formula & space group & system & theory & remark & result & measured \\
\hline
Y2In3Al3 & Pmmm & - & r²SCAN+SOC & - & volume 21.8 Å³/atom & - \\
Y5LuN6 & C2/m & - & GGA-PBEsol & - & volume 14.1 Å³/atom & - \\
Hf4O2AsTe & P-6m2 & - & SevenNet-l3i5 (machine-learned potential) & doubtful: it relaxed to a cell whose proportions differ from the given one's by over 8%; without LO-TO splitting & highest phonon wavenumber at q = 0 (without LO–TO splitting) 299 cm-1 & - \\
LaYCo & Immm & uniaxial strain ε = +1.6% along [100] & mTASK & - & density of states within about 0.2 eV of the Fermi energy 0.700 states/eV per atom & - \\
Sr2TeI2 & P-3m1 & - & PET-OMAD-S+D3(BJ) (machine-learned potential) & without LO-TO splitting & highest phonon wavenumber at q = 0 (without LO–TO splitting) 158 cm-1 & - \\
MgAsSe3 & R-3 & - & mBEEF & doubtful: it includes the strain energy of another functional's geometry & ΔE_f -0.58 eV/atom & - \\
InGa2AlSb4 & Cm & - & GGA-PBEsol & - & B_0 50 GPa & - \\
LuInN2 & I41/amd & - & r²SCAN & - & ΔE_f -1.01 eV/atom & - \\
GaAlNAs & R3m & - & BEEF-vdW & - & volume 17.1 Å³/atom & - \\
AgAuAl2O4 & P-3m1 & superlattice with 2/2 periodicity & SCAN+rVV10 & - & hole effective mass m_h* harmonically averaged over directions 0.836 m_e & - \\
MgZn3S4 & P-4m2 & - & AM05 & doubtful: it includes the strain energy of another functional's geometry & ΔE_f -0.89 eV/atom & - \\
GaAlBP3 & P3m1 & pressurized to 16 GPa & DFT-LDA & - & volume 15.1 Å³/atom & - \\
MoCo8 & I4/mmm & - & PET-OMat-S (machine-learned potential) & - & softest optical mode frequency at q = 0 (negative if unstable) 147.4 cm-1 & - \\
AuSn & Pm-3m & - & r²SCAN-L & doubtful: it includes the strain energy of another functional's geometry & ΔE_f 0.06 eV/atom & AuSn (nickel arsenide structure, P63/mmc): formation enthalpy -31 kJ/mol \\
CaOs2As2 & I4/mmm & - & GGA-PBEsol & - & B_0 120 GPa & - \\
MgZn3Ge4As8 & P1 & - & HISS & - & hole effective mass m_h* harmonically averaged over directions 0.198 m_e; energy of mixing ΔE_mix (reference states: ZnGeAs2 and MgGeAs2, both in space group Pna21) 6.439 meV per atom & - \\